Computed values

We ran LDA on Pd₆Se₇Cl in Pm, no. 6 (far pair) and found that its electronic DOS in a window of about ±0.4 eV centered on the Fermi energy is 0.565 states/eV per atom.

When a (100)-cut slab of La-Pt-Au-Al compound LaPtAuAl₂ (about 9 Å thick (on the ordered crystal's own axes), with Cd for the outermost Al) is calculated with HSE06, the calculated energy band gap is 0.00 eV.